We ran HSE12 on a neutral vacant Nb site (site 3 of 3) in Nb<sub>10</sub>Si<sub>6</sub>C in P-31m (34-atom cell) and found that its density of states within about 0.4 eV of the Fermi energy is 0.319 states/eV per atom. We ran PBEsol on the (11-20) face of Sn<sub>2</sub>ZnNi<sub>4</sub>Y in R-3m (6.3 Å film) and found that its calculated electronic band gap is 0.00 eV. We ran TM on SnTaHfSe<sub>6</sub> in Cm and found that its density of states within about 0.2 eV of the Fermi energy is 0.245 states/eV per atom. We ran vdW-DF2 on Cd substituting for Sn in CaZnSn in F-43m (1 in 8) and found that its density of states within about 0.4 eV of the Fermi energy is 0.247 states/eV per atom. When an As-on-N substitution in AlGa<sub>3</sub>N<sub>3</sub>P in R3m (1 in 12) is calculated with r2SCAN+D4, the substitution energy E<sub>sub</sub> is 1.40 eV. We ran HSEsol on the (101) face of CuSO<sub>4</sub> in P-42c (3.9 Å film) (remark: doubtful: this k-mesh is coarse for a metal) and found that its conduction band minimum below the vacuum level is 5.87 eV. When a substitutional Te dopant in alpha-Sn (1 in 32) is calculated with optB86b-vdW, the substitution energy E<sub>sub</sub> is 0.80 eV. We ran HSE06 on the (11-20) face of PdCs<sub>2</sub>TeO<sub>6</sub> in P-3m1 (6.4 Å film) and found that its VBM depth below vacuum is 6.76 eV.